First-principles data

r2SCAN+rVV10 predicts that 1T-HfSe₂ monolayer, free-standing, with one top-side Se point vacancy and one Bi atom (landing site for approach from below) (remark: the spin state depends on the k-mesh) has a Hirshfeld spin moment of Bi of 0.84 μB and a total magnetic moment of 1 μB.
r2SCAN+rVV10 predicts that one bismuth atom on an unsupported, defect-free monolayer of 1T-SnS₂ (at the global minimum of the potential energy surface) (remark: the spin state depends on the k-mesh) has a Hirshfeld spin moment of Bi of 0.01 μB and a total magnetic moment of 1 μB.
r2SCAN+rVV10 gives one bismuth atom on an unsupported, defect-free monolayer of 1T-TiS₂ (transition-state structure for through-plane migration across the sheet) (remark: the spin state depends on the k-mesh) a Hirshfeld spin moment of Bi of 0.00 μB and a total magnetic moment of 0 μB.